PdNiGeSi in Pmc21, Cu substituting for Ni, 1 in 8 by PBEsol => substitution energy 1.10 eV
wurtzite InN in P63mc, Pb substituting for In, 1 in 18 by LDA (remark: doubtful: it includes the strain energy of another functional's geometry) => substitution energy 1.90 eV
HfSnS2Se2 in P3m1, Fe substituting for Sn, 1 in 4 by LDA (remark: doubtful: it includes the strain energy of another functional's geometry) => substitution energy 0.56 eV
O$_6$SnSr$_2$Zr in I4/m, tetragonal, barium atom occupying a strontium lattice site (Ba$_\text{Sr}$), 1 in 6 by PET-OMat-S+D3(BJ) (machine-learned potential) => substitution energy 0.25 eV
rock-salt CTi, tantalum atom occupying a titanium lattice site (Ta$_\text{Ti}$), 1 in 16 by PBE (remark: doubtful: it includes the strain energy of another functional's geometry) => substitution energy -0.05 eV
CaF2-type CoSi$_2$, palladium atom occupying a cobalt lattice site (Pd$_\text{Co}$), 1 in 8 by SevenNet-0 (machine-learned potential) => substitution energy 0.72 eV
Co$_6$NbTi in P4/mmm, tetragonal, tantalum atom occupying a niobium lattice site (Ta$_\text{Nb}$), 1 in 4 by LDA (remark: doubtful: it includes the strain energy of another functional's geometry) => substitution energy -0.30 eV
Zr2CSn MAX phase in P63/mmc, B substituting for C, 1 in 8 by PET-MAD-S 1.6 (machine-learned potential) => substitution energy 0.93 eV
CaLi$_2$ in I4$_1$/amd, tetragonal, barium atom occupying a calcium lattice site (Ba$_\text{Ca}$), 1 in 8 by PBEsol+D3(BJ) (remark: doubtful: it includes the strain energy of another functional's geometry) => substitution energy 0.21 eV
InPbTe2 in R-3m, Sb substituting for In, 1 in 7 by PBE => substitution energy 0.44 eV
AlIn$_2$O$_6$Sc in R3, rhombohedral, zinc atom occupying an aluminum lattice site (Zn$_\text{Al}$), 1 in 4 by PBEsol => substitution energy 5.82 eV
6H-CSi in P6$_3$mc, hexagonal, bismuth atom occupying a silicon lattice site (Bi$_\text{Si}$) (site 1 of 3), 1 in 24 by PET-OMat-S (machine-learned potential) => substitution energy 5.50 eV
Al$_9$Nb$_3$Ti$_4$ in P4/mmm, tetragonal, manganese atom occupying a titanium lattice site (Mn$_\text{Ti}$) (site 2 of 3), 1 in 8 by optB88-vdW (remark: doubtful: it includes the strain energy of another functional's geometry) => substitution energy 0.52 eV
CdMgTe$_2$ in P-4m2, tetragonal, selenium atom occupying a tellurium lattice site (Se$_\text{Te}$), 1 in 16 by PET-OMat-S (machine-learned potential) => substitution energy -0.45 eV
MoS$_3$SeW in P3m1, trigonal, tantalum atom occupying a tungsten lattice site (Ta$_\text{W}$) (site 1 of 2), 1 in 6 by MACE-MPA-0+D3(BJ) (machine-learned potential) => substitution energy -0.67 eV
Ba$_2$O$_6$RuZr in P4/mmm, tetragonal, calcium atom occupying a barium lattice site (Ca$_\text{Ba}$), 1 in 8 by PET-OMat-S (machine-learned potential) => substitution energy 0.42 eV
SnGe15 in P3m1, Sb substituting for Ge (site 5 of 15), 1 in 45 by r2SCAN+D3(BJ) (remark: doubtful: it includes the strain energy of another functional's geometry) => substitution energy 0.85 eV
La$_2$O$_3$ in C2/m, monoclinic, chlorine atom occupying an oxygen lattice site (Cl$_\text{O}$) (12-fold site), under -4.5% of biaxial strain in the (11-20) plane, 1 in 15 by SevenNet-0 (machine-learned potential) => substitution energy 2.84 eV
N$_2$SZr$_2$ in C2/m, monoclinic, arsenic atom occupying a sulfur lattice site (As$_\text{S}$), under +2.4% of biaxial strain in the (11-20) plane, 1 in 7 by revPBE (remark: doubtful: it includes the strain energy of another functional's geometry) => substitution energy 2.65 eV
Ni2B in I4/mcm, Zn substituting for Ni, 1 in 16 by r2SCAN => substitution energy 0.50 eV
Li$_2$MoSiTe$_6$ in Cm, monoclinic, iodine atom occupying a tellurium lattice site (I$_\text{Te}$) (site 2 of 5), 1 in 18 by LDA (remark: doubtful: it includes the strain energy of another functional's geometry) => substitution energy -0.49 eV
TiSiC2 in P3m1, P substituting for C (site 8 of 8), 1 in 24 by SevenNet-0 (machine-learned potential) => substitution energy -0.87 eV
CuMgP in Pnma, orthorhombic, cadmium atom occupying a copper lattice site (Cd$_\text{Cu}$), 1 in 8 by PET-OMat-S (machine-learned potential) => substitution energy 1.43 eV
SnGe7 in P3m1, Bi substituting for Sn, 1 in 4 by PBEsol => substitution energy 0.80 eV